DFT results

AlBr₂ adsorbed on the W(110) surface; rev-vdW-DF2 (remark: this method missed its lab check; a bond is so stretched that an adsorbate may be little more than its pieces; some starts fell apart, so it may be short-lived); energy of formation from Al(s), HBr(g) and H₂(g): -4.32 eV
CHCCHC adsorbed on the Rh(111) surface; optB88-vdW//rev-vdW-DF2 (remark: the same calculation in rev-vdW-DF2 missed its lab check); formation energy relative to CH₄(g) and H₂(g): 4.55 eV
Co(EtCp) adsorbed on Si-terminated CoSi2(111) precovered with 16.1 Si per nm², periodic surface cell of 1.49 square nanometres; r2SCAN+rVV10//rev-vdW-DF2 (remark: the same calculation in rev-vdW-DF2 missed its lab check on clean surfaces); energy of formation from Co(s), CH₄(g) and H₂(g): 6.14 eV
CCHCHC(C)C adsorbed on the Ru(0001) surface; RPBE//rev-vdW-DF2 (remark: the same calculation in rev-vdW-DF2 missed its lab check); formation energy relative to CH₄(g) and H₂(g): 8.52 eV
SiCH3 adsorbed on Ir(111); optB88-vdW//rev-vdW-DF2 (remark: the same calculation in rev-vdW-DF2 missed its lab check); formation energy referenced to gas-phase CH₄, SiH₄ and H₂: -2.00 eV
nitrogen incorporated in place of oxygen in a low-density amorphous InGaZnO₄ network (mass density 5.53 g/cm³), at an O site originally bonded to Zn at 2.07 Å, In at 2.09 Å, In at 2.15 Å, Zn at 2.17 Å, Fermi level at the conduction band minimum, against ½N2 and ½O2; HSE06 (remark: a learned potential made the glass; not checked against measurements, and a related check on crystals missed; a single hole may be bound too weakly; one site in one model); formation energy at charge 0: 4.50 eV
cyclo[CH2CH2CH2CH2CH] adsorbed on Si-terminated C49-TiSi2(021) (axes a < c < b); r2SCAN+rVV10//rev-vdW-DF2 (remark: the same calculation in rev-vdW-DF2 missed its lab check); formation energy relative to CH₄(g) and H₂(g): 3.40 eV
CC(O)O adsorbed on Mo(110); rev-vdW-DF2 (remark: this method missed its lab check); formation energy referenced to gas-phase CH₄, H₂O and H₂: 1.79 eV
interstitial O₂ in a-InGaZnO with In:Ga:Zn = 10:1:1, at a site beside a void where it rests at charge 0 as a triplet O2 molecule, with O bonded to In at 2.54 Å, and O bonded to Zn at 2.39 Å, Fermi level at the conduction band minimum, against O2 gas; HISS (remark: a learned potential made the glass; not checked against measurements, and a related check on crystals missed; without dispersion; one site in one model); formation energy at charge 0: 1.33 eV; formation energy at charge -1: 0.11 eV; formation energy at charge -2: -0.49 eV
surface ring cyclo[C(CH₃)(SiH)CHCHCHCH] on Si-terminated PtSi(011) (in the setting with b < a < c); rev-vdW-DF2 (remark: this method missed its lab check); formation energy referenced to gas-phase CH₄, SiH₄ and H₂: 4.69 eV
cyclo[CH2CH2CH2CH2CH2CH] adsorbed on Mo/Si-terminated tetragonal MoSi2(110); optB88-vdW//rev-vdW-DF2 (remark: the same calculation in rev-vdW-DF2 missed its lab check); formation energy relative to CH₄(g) and H₂(g): 3.68 eV
nitrogen-on-oxygen substitutional defect in Ga₂O₃ (amorphous), for EF at the conduction band minimum and ½N₂ and ½O₂ reservoirs, at the oxygen site formerly bound to gallium at 1.82, 1.84 and 1.89 Å; r2SCAN (remark: a learned potential made the glass; not checked against measurements, and a related check on crystals missed; one site in one model); formation energy at charge +1: 5.50 eV; formation energy at charge -1: 3.52 eV
interstitial O in amorphous In2O3, at a site where it rests at charge 0 as a peroxide ion, with O bonded to In at 2.21 Å, In at 2.45 Å, In at 2.57 Å, and O bonded to In at 2.18 Å, In at 2.23 Å, Fermi level at the conduction band minimum, against ½O2; HISS (remark: a learned potential made the glass; not checked against measurements, and a related check on crystals missed; one site in one model); formation energy at charge 0: 0.10 eV; formation energy at charge -2: -1.47 eV
Cl_O defect in a-In-Ga-Zn-O with a cation ratio of In:Ga:Zn = 5:1:6, for EF at the conduction band minimum and ½Cl₂ and ½O₂ reservoirs, at the oxygen site formerly bound to indium at 2.14, 2.20 and 2.21 Å; DD-PBE0 (remark: a learned potential made the glass; not checked against measurements; one site in one model); formation energy at charge +1: 1.23 eV
Cl_O defect in a-In-Ga-Zn-O with a cation ratio of In:Ga:Zn = 1:3:2, parent site O, CN = 3: Ga 1.85 Å, In 2.09 Å, In 2.09 Å, Fermi level: CBM, references: ½Cl₂, ½O₂; HSE06 (remark: a learned potential made the glass; not checked against measurements; one site in one model; in a larger cell the conduction band may take its electrons); formation energy at charge -1: 3.22 eV
Co(NO) adsorbed on Co(0001); RPBE//rev-vdW-DF2 (remark: the same calculation in rev-vdW-DF2 missed its lab check; a ligand is bound by another atom than usual); formation energy (reference phases: Co(s), NH₃(g), H₂O(g), H₂(g)): 3.34 eV
Pt(MeCp)(CH3)2 adsorbed on Pt(111); optB88-vdW//rev-vdW-DF2 (remark: the same calculation in rev-vdW-DF2 missed its lab check); energy of formation from Pt(s), CH₄(g) and H₂(g): 6.05 eV
N on O's site in amorphous Ga-Zn oxide (Ga:Zn = 1:2), at an O site originally bonded to Ga at 1.87 Å, Zn at 1.99 Å, Zn at 2.20 Å, Zn at 2.21 Å, Fermi level at the conduction band minimum, against ½N2 and ½O2; HSE06 (relaxed in HSE06) (remark: a learned potential made the glass; not checked against measurements, and a related check on crystals missed; one site in one model); formation energy at charge +1: 6.04 eV; formation energy at charge 0: 4.22 eV; formation energy at charge -1: 3.10 eV
O at an interstitial site in amorphous In-Ga-Zn oxide (In:Ga:Zn = 4:1:1 at. ratio), at a site where it rests at charge 0 as a peroxide ion, with O bonded to In at 2.12 Å, In at 2.29 Å, and O bonded to Ga at 2.07 Å, In at 2.17 Å, In at 2.49 Å, Fermi level at the conduction band minimum, against ½O2; HISS (remark: a learned potential made the glass; not checked against measurements, and a related check on crystals missed; one site in one model); formation energy at charge 0: 0.64 eV